Cs2OsO2F4 (space group C2/m), (010) surface, 6.3 Å film; hybrid DFT (HSE06); electron affinity: 2.7 eV
Sr2Sn2Bi (space group Cmmm); DFT (PBEsol) (remark: without LO-TO splitting); highest zone-center phonon: 174 cm⁻¹
orthorhombic Ti4In(010) (space group Immm, #71), 7.8 Å thin film; hybrid DFT (HSE06); calculated band gap: 0.0 eV
tetragonal EuAu2Ge2(100) (space group I4/mmm, #139), 4.4 Å thin film; LDA+U+SOC; magnetic moment: 1.4 μB per atom
AlAsSiS, substitutional indium impurity at the aluminum site in a sheet, 1 in every 12 substituted; HSE12s (remark: doubtful); ionization energy: 6.4 eV
KBiSTe (space group R3m); hybrid DFT (HSE06); calculated band gap: 2.0 eV
orthorhombic Hf3Ti2C5 (space group Immm, #71); DFT (PBEsol) (remark: without LO-TO splitting); highest zone-center phonon: 679 cm⁻¹
D019 Co3Pt (space group P63/mmc), neutral C interstitial, 24-atom cell; DFT (PBEsol); density of states within about 0.4 eV of the Fermi level: 0.942 states/eV per atom; spin polarisation near the Fermi level: -52.38 %; net spin moment of the cell: 31.21 μB; largest spin moment on one atom: 1.791 μB
monoclinic HfPt2NiSi4 (space group Pm, #6), substitutional aluminum impurity at the silicon site (next to 2 Ni), 1 in every 16 substituted; DFT (r2SCAN); substitution energy: -0.4 eV
Cu2SnBr6, neutral tin antisite on the copper site in a sheet, calculated in a cell of 36 atoms; r²SCAN+D3(BJ) (remark: doubtful); work function: 5.3 eV
monoclinic NbVC(010) (space group C2/m, #12), 7.5 Å thin film; r²SCAN+D3(BJ)-ATM; density of states within about 0.2 eV of the Fermi level: 0.635 states/eV per atom
cubic Ta3Al2C (space group P4132, #213), substitutional nitrogen impurity at the carbon site, 1 in every 4 substituted; DFT (r2SCAN) (remark: doubtful); substitution energy: -1.2 eV
Cu2ZnAl2 (space group Pmmn), (100) surface, 8.1 Å film; DFT (r2SCAN); mean distance to the nearest neighbour: 2.458 Å; distance between the film's outermost nuclei: 6.291 Å; shortest distance between two atoms: 2.438 Å
rhombohedral Pd7Ag6(10-11) (space group R-3m, #166), 4.4 Å thin film; DFT (PBEsol); surface energy: 1.4 J/m²
orthorhombic RbUAuSe3(110) (space group Cmcm, #63), 4.0 Å thin film; DFT (LDA); largest spin moment on one atom: 1.948 μB
hexagonal LaNiSb(11-20) (space group P63/mmc, #194), 8.7 Å thin film; WC; ionization energy: 3.6 eV